compound	space group	expt.	method	formation enthalpy [eV/atom]
BaIr₄S₈	C2/m	-	r²SCAN	-0.84
Zn₂TeO₅	C2/c	-	r²SCAN	-1.37
strontium tin oxide	R3̄	-	r²SCAN	-2.42
Sc(TeO₃)F	Pnna	-	r²SCAN	-2.60
copper(II) hexafluorotitanate	P1̄	-	r²SCAN	-2.98
tetragonal bismuthyl chloride	-	formation enthalpy = -366.9 kJ/mol (298.15 K)	r2SCAN+rVV10	-1.50
Ca4CoO6	R-3c	-	r2SCAN+U	-2.68
disodium peroxide	P6̄2m	formation enthalpy = -510.9 kJ/mol (298 K)	r²SCAN	-1.20
WMoS₄	P3̄m1	-	r2SCAN+rVV10	-0.95
BiSc3(BO3)4	R32	-	r²SCAN	-2.95
Mg3N2	R-3c	Mg3N2 (Ia-3): formation enthalpy = -461.2 kJ/mol (298 K)	r²SCAN	-0.87
YbAg₂Si₂	I4/mmm	-	r²SCAN	-0.35